Computed values

According to PBE0-D3(BJ)//ωB97X-D3(BJ), gaseous SbH2(NEtMe) (name: (ethylmethylamido)dihydridoantimony) (remark: not checked against measurements; the ion is at best metastable) has an adiabatic ionisation potential (AIP) of 7.33 eV, an AEA of -0.15 eV and an anion vertical detachment energy of 1.04 eV.

At the ωB97M-V//ωB97X-D3(BJ) level, gaseous SiCl(SMe2) (name: chloro(dimethyl sulfide)silicon) (remark: not checked against measurements) shows an adiabatic ionisation potential (AIP) of 6.05 eV.

According to PBE0-D3(BJ)//ωB97X-D3(BJ), gaseous OF2 (name: oxygen difluoride) has an adiabatic ionisation potential (AIP) of 12.80 eV.

At the CCSD(T)//ωB97X-D3(BJ) level, gaseous RuOI (name: iodooxoruthenium) (remark: not checked against measurements; a ground state's spin is unsure) shows an adiabatic ionisation potential (AIP) of 8.76 eV and an AEA of 2.59 eV.

According to r2SCAN-D4//ωB97X-D3(BJ), gaseous ZnEt(NMe2) (name: (dimethylamido)(ethyl)zinc) (remark: not checked against measurements; a structure keeps a stray imaginary mode) has an adiabatic ionisation potential (AIP) of 7.08 eV.

At the PBE0-D3(BJ)//ωB97X-D3(BJ) level, gaseous Cu(dmap) (name: (1-dimethylamino-2-propoxo)copper) (remark: not checked against measurements) shows an adiabatic ionisation potential (AIP) of 6.82 eV, a VEA of 0.26 eV, an AEA of 0.51 eV and an anion vertical detachment energy of 0.76 eV.

According to r2SCAN-D4//ωB97X-D3(BJ), gaseous Pt(CO) (name: carbonylplatinum) has an adiabatic ionisation potential (AIP) of 9.45 eV.

At the ωB97M-V//ωB97X-D3(BJ) level, gaseous IrHCl3 (name: trichlorohydridoiridium) (remark: not checked against measurements) shows an adiabatic ionisation potential (AIP) of 9.27 eV, a VEA of 3.20 eV, an AEA of 3.59 eV and an anion vertical detachment energy of 3.81 eV.